First-principles data

Calculations on the (100) surface plane of Ga3SbS4 (space group I4/mmm) (thickness t = 13.5 Å) with MACE-MPA-0 (machine-learned potential) yield a surface formation energy of 0.06 J/m2.

Calculations on the (100) surface plane of Au4NI (space group I-4m2) (thickness t = 10.8 Å) with DFT-r2SCAN yield a surface formation energy of 0.46 J/m2.